DFT results

Q: What does HISS give for a Ti2Cr2C3N(11-20) slab (R-3m) (slab thickness = 4.4 Å)?
A: The computed energy gap is 0.00 eV.